reaction SiOH* → OH* + Si* on Si-terminated tetragonal WSi2(112) by optB88-vdW//rev-vdW-DF2 (remark: the same calculation in rev-vdW-DF2 missed its lab check; no saddle, as the path falls straight to the products) → activation energy along the proposed path, from the adsorbed reactant 0.22 eV
initially clean Mo(110) after adsorption of 4.8 F atoms per nm², 0.84 nm^2 surface supercell by r2SCAN+rVV10 (remark: from a provisional projection) → ICOHP(F-Mo), mean for added F bonded to 3 Mo -1.85 eV, average covalent bond order ICOBI between F and Mo for newly added F bonded to 3 Mo 0.20
dissociation of adsorbed N2H4 into 2 adsorbed NH2 on Ru(0001) at an acac precoverage of 1.9 nm⁻², 1.59 nm² cell, acac: acetylacetonate by r2SCAN+rVV10//rev-vdW-DF2 (remark: the same calculation in rev-vdW-DF2 missed its lab check on clean surfaces' barriers; any barrier to entering the layer is left out) → transition-state energy relative to the gas-phase reactant -1.75 eV
aqueous oxidation of the Si-Si bond of Si(GeH3)(SiH3)(OH)-SiH3 (a cluster model of SiGe) by peracetic acid, 1 M etchant, +3 explicit H2O, multi-step oxidation by ωB97M-V/C-PCM//B3LYP-D4 (remark: this method missed its lab check; the change with temperature is unreliable) → log10 of the per-bond transition state theory rate in s⁻¹ at 80 °C in 1 M etchant -3.4
HF adsorbed on an aluminum-terminated γ-TiAl(110) slab by optB88-vdW//rev-vdW-DF2 (remark: the same calculation in rev-vdW-DF2 missed its lab check on binding energies; some starts fell apart, so it may be short-lived) → ΔG_ads (harmonic approximation, 200 °C, 10 Pa) 0.63 eV, ΔG_ads (harmonic approximation, 300 °C, 10 Pa) 0.81 eV, ΔG_ads (harmonic approximation, 400 °C, 10 Pa) 0.99 eV
low-density non-crystalline InGaZnO4 (mass density 4.75 g/cm³), O atom (neighbours Ga at 1.82 Å (which has 3 O), Zn at 1.95 Å (4 O), In at 2.07 Å (4 O); 2.79 Å from the defect) at an O vacancy (charge +1; the missing O was bonded to 2 In and 1 Ga; nearest metals Ga at 1.7 Å, In at 2.3 Å, In at 2.3 Å, Ga at 3.3 Å and Zn at 3.3 Å) by DFT-r2SCAN (remark: not checked against measurements; a learned potential made the glass; this form is never the stable one in HSE06) → isotropic ¹⁷O hyperfine constant a_iso -75.4 MHz, oxygen-17 principal hyperfine parameter A of smallest magnitude -67.1 MHz, ¹⁷O hyperfine principal value (intermediate in magnitude) -67.4 MHz, largest-magnitude ¹⁷O A-tensor principal component -91.6 MHz
gas-phase ligand-exchange reaction SiHCl3 + AlH3 → SiH2Cl2 + AlH2Cl by ωB97M-V//ωB97X-D3(BJ) → Eckart transmission coefficient for the highest-energy transition state at 100 °C 1, Eckart transmission coefficient for the highest-energy transition state at 200 °C 1, Eckart transmission coefficient for the highest-energy transition state at 300 °C 1, Eckart transmission coefficient for the highest-energy transition state at 400 °C 1
Ge6Ir7Sc4 (Im-3m), r2SCAN-optimized geometry by LAK + Boltzmann transport with a constant relaxation time (remark: the same calculation in r2SCAN missed its lab check on Hall coefficients for a constant mean free path) → normal Hall coefficient at 295 K (low field, negative for n-type conduction) -2.31 ×10⁻¹⁰ m³/C
gas-phase reaction Hf(CH3)2Cp2 + Si(OH)(CH3)(OSiH3)2 → Hf(OSi(CH3)(OSiH3)2)(CH3)Cp2 + CH4, second reactant: a molecular model of a silanol beside a methyl; surface modeled: a low-k organosilicate by r2SCAN-D4//ωB97X-D3(BJ) (remark: not checked against measurements) → enthalpy of reaction at 298 K -207.2 kJ mol⁻¹
gas-phase dissociative electron attachment e⁻ + cyclopentanone → C5H7O (SMILES O=C1[CH]CCC1) + H⁻ by PBE0-D3(BJ)//ωB97X-D3(BJ) (remark: not checked against measurements) → thermochemical onset at 0 K 3.11 eV
bixbyite In2O3 (Ia-3), Al on In's site, on the In site with 6 O neighbours at a mean 2.19 Å, net spin 1 μB at charge +1 and 0 μB at charge 0, in a metastable form at charge 0 by HISS (remark: the carrier changes its orbital on the way; the host also self-traps holes; from an extrapolated curve; such barriers missed their lab check, and real ones can be far lower) → classical hole capture barrier at charge 0 from the configuration coordinate diagram 0.02 eV
amorphous organosilicate dielectric (SiCOH) averaging 0.33 methyl groups per silicon atom (simulated as Si30C10O55H30), one CH4 molecule by r2SCAN+rVV10 (remark: not checked against measurements; the glass is a bond-switching model; in some cells a lower path may be missing) → 5-cell median of the bottleneck energy on the easiest permeation path through the glass, relative to the permeant in vacuum 0.51 eV, gas permeation activation barrier with zero-point vibrational energy (free gas to the highest point on the easiest path through the amorphous matrix, median for 5 cells) 0.61 eV, migration barrier from the lowest-energy site to the highest saddle point on the most favorable path through the glass, median across 5 simulation cells 0.83 eV, diffusion barrier including zero-point energy, from the lowest-energy site to the top of the easiest path through the glass (median over 5 cells) 0.90 eV
bulk GaAs (F-43m) in which 3.12% of the arsenic sites are occupied by tellurium (impurity density 6.9×10²⁰ cm⁻³), periodic dopants in the neutral charge state, lattice vectors of the r2SCAN-relaxed undoped host, spin-orbit effects omitted by DFT-r2SCAN (remark: not checked against measurements) → εF − εc for rigid undoped-host bands at matched electron concentration 0.747 eV, electronic density of states at EF from the undoped band structure, rigidly filled with the same number of conduction electrons 3.3e+21 per eV per cm³
CH2CHC(O)CHCCHC* dissociation into CH2CHCO* and CHCCHC* on Rh(111) by rev-vdW-DF2 (remark: this method missed its lab check) → transition-state energy relative to the adsorbed reactant 1.06 eV
the gas-phase ion-pair formation e⁻ + FeH(CO)4 → FeH(CO)3⁻ + CO⁺ + e⁻ by B2GP-PLYP-D3(BJ)//ωB97X-D3(BJ) (remark: not checked against measurements; the double hybrid and the other functionals disagree; a ground state's spin is unsure; spin-contaminated) → thermochemical onset at 0 K 15.27 eV
layered hexagonal (held flat) Al0.83Sc0.17N with Gd on 4.17% of the cation sites, stress-free, one quasi-random Al38Sc8Gd2N48 cell by HSE06 on r2SCAN+rVV10 geometries (remark: this method missed its lab check; 4f levels left out) → calculated bandgap (counting any defect levels) 3.3 eV
Si-I, Al-vacancy complex (VSi–AlSi), total magnetic moment 0 μB for q = +1 and 1 μB for q = 0 by DFT-r2SCAN (remark: such values missed their lab check) → E(q = +1, Req of q = 0) − E(q = +1, Req of q = +1) 0.02 eV, Huang-Rhys parameter for charge state +1, from the relaxed geometry of charge state 0 0.80, ħΩ (charge +1, +1/0 configuration coordinate) 26 meV, E(q = 0, Req of q = +1) − E(q = 0, Req of q = 0) 0.02 eV, Huang-Rhys parameter for charge state 0, from the relaxed geometry of charge state +1 0.79, ħΩ (charge 0, +1/0 configuration coordinate) 26 meV
initially bare Cu(111), after adsorbing 13.7 Br per nm², 0.66 nm² cell by r2SCAN+rVV10 (remark: a rebuilt layer, which a real surface needn't reach; from a provisional projection) → mean ICOHP of the intact Cu–Cu back bonds before modification, for surface Cu bonded to 1 Br of the added atoms -0.84 eV, final-state average ICOHP of the unbroken back bonds to Cu of surface Cu atoms having 1 added Br neighbors -0.84 eV
polar Pca2₁ phase of HfO2 with 3.12 cat.% Ca and compensating vacancies on 1.56% of O sites, single-domain (001) epitaxial film at 0% in-plane biaxial strain, single Hf31CaO63 SQS, 1 ∥ long axis, 3 ∥ polarization defined relative to the fluorite phase by DFT-PBEsol (remark: not checked against measurements) → C44 86 GPa, C55 84 GPa, C66 121 GPa
gaseous SnF3, name: tin trifluoride by ωB97M-V//ωB97X-D3(BJ) → contribution of tin 5s atomic orbitals to the molecular orbital holding the excess electron in the relaxed anion 44 %, contribution of fluorine 2p atomic orbitals to the molecular orbital holding the excess electron in the relaxed anion 32 %, contribution of tin 5p atomic orbitals to the molecular orbital holding the excess electron in the relaxed anion 20 %, rms radius of the added electron's orbital at the anion equilibrium geometry 1.8 angstrom
second transition state in the aqueous cleavage of the Si-O bond of Si(OH)2F-OSiH3 (a cluster model of SiO2) by water (helped by NH4⁺), 3 further explicit waters, etchant at 1 mol/L, associative path; at this point: H transfer by ωB97M-V/SMD//B3LYP-D4 → Wiberg bond index of the Si–O bond to the leaving group 0.67, IAO partial charge of the central Si 1.91 e, intrinsic atomic orbital (IAO) charge of the departing oxygen -1.03 e
gaseous SiMe3Br, name: bromotrimethylsilane by r2SCAN-D4//ωB97X-D3(BJ) (remark: not checked against measurements; the ion is at best metastable) → adiabatic electron affinity for forming the anion as weakly bound fragments -0.48 eV, anion VDE (anion is a weakly bound complex of fragments) 3.18 eV
vacuum-separated HfO2 (011) slab containing 6 cation planes and constructed from the non-centrosymmetric orthorhombic structure (space group Pca2_1), polar axis [001], no adsorbates by r2SCAN+rVV10 (remark: not checked against measurements; it may have no barrier to the lower form; only metastable) → avg. cation Bader charge, cation layer no. 1 from positive polar face 2.56 e, avg. cation Bader charge, cation layer no. 2 from positive polar face 2.64 e, avg. cation Bader charge, cation layer no. 3 from positive polar face 2.65 e, avg. cation Bader charge, cation layer no. 4 from positive polar face 2.66 e, avg. cation Bader charge, cation layer no. 5 from positive polar face 2.64 e, avg. cation Bader charge, cation layer no. 6 from positive polar face 2.61 e
a-SiO2 (4.1 OH/nm²), HfCl4 adsorbed on a full inhibitor layer of butyltrihydroxysilane (bound by Si(nBu)(OH)3 + H* → SiC4H11O2* + H2O; 2.8 per nm²), simulation cell cross-section 1.45 nm² by rev-vdW-DF2//r2SCAN+rVV10 (remark: not checked against measurements; one patch of a glass that a learned potential made; the slab has a lower form) → adsorption energy for molecular (undissociated) adsorption, negative if favourable -1.34 eV
AlCo (Pm-3m), B bound to the Co vacancy, B coordination: 8 Al + 6 Co by DFT-r2SCAN (remark: not checked against measurements; run without spin, though r2SCAN would give the crystal moments) → Eb of interstitial B to the vacancy (no ZPE, Eb > 0 for attraction) 1.46 eV, vacancy trapping energy of interstitial boron with zero-point correction (positive when trapping is favorable) 1.55 eV
GaN(10-10), with one F on each top Ga and one H on each top N, band of the Ga-F stretch of F bonded to Ga (6 modes per cell), supercell cross-section 1.0 nm² by DFT-PBEsol (remark: not checked against measurements; rough, from few k-points) → IR intensity per cell summed over both in-plane directions 480 km/mol
a-Si3N4 slab terminated by NH2 (4.3 nm⁻²) and NH (4.3 nm⁻²), reaction N-H* + MoCl5 → N-MoCl4* + HCl at a full inhibitor layer of 1,2-ethanedithiol (bound by ethanedithiol + NH2* → C2H5S2* + NH3; 3.4 per nm²), less one molecule per cell,, simulation cell cross-section 1.16 nm² by r2SCAN+rVV10 (remark: not checked against measurements; its edge-sharing tetrahedra may be unusually reactive; one patch of a glass that a learned potential made; the reference layer relaxed to a lower form; the separated products may be too high; the slab has a lower form) → reaction energy from the separated reactants to the separated products 0.03 eV
dissociative electron capture by gaseous MoOBr2 to give MoOBr⁻ and atomic bromine by PBE0-D3(BJ)//ωB97X-D3(BJ) (remark: not checked against measurements; a ground state's spin is unsure) → thermochemical onset at 0 K 2.47 eV
MgO (Fm-3m), Na on Mg's site, charge -1, no free-carrier scattering, 1e20 defects/cm³, 300 K, relaxation-time approximation by PBEsol (partly with r2SCAN force constants) + T-matrix and Boltzmann transport (remark: the same calculation in r2SCAN missed its lab check on dopants that give free carriers; the defect's scattering is probably a little low) → frequency at which the cumulative κL reaches 50% of its total 6.2 THz, Λph at 50% cumulative κph 38 nm
interstitial H near the interface of amorphous Al2O3 on amorphous InGa3Zn2O8, 1.4 Å into the amorphous InGa3Zn2O8 from interface 2, bonded to 1 O at charge +1, bonded to 2 Ga at charge -1 by DFT-HSE06 (remark: one site in one model; shallow levels aren't counted) → stable charge state q for any EF in the a-InGa3Zn2O8 gap 1 e
(In, Ta) co-doped monoclinic HfO2 (P21/c) with 12.5% In and 12.5% Ta on the cation sites, zero stress, one Hf24In4Ta4O64 special quasirandom structure (SQS) by r2SCAN+rVV10 (remark: not checked against measurements) → energy relative to the polar o-phase (Pca2_1) -31.1 meV per formula unit
trigonal FOY, C-on-O substitution (CO) by DFT-HSE06 (remark: the host's gap may be too narrow) → (+4/+2) charge transition level above the VBM 2.91 eV, (+4/+2) charge transition level below the CBM 3.72 eV, (+2/+1) charge transition level above the VBM 3.33 eV, (+2/+1) charge transition level below the CBM 3.30 eV, (+1/−1) charge transition level above the VBM 3.68 eV, (+1/−1) charge transition level below the CBM 2.94 eV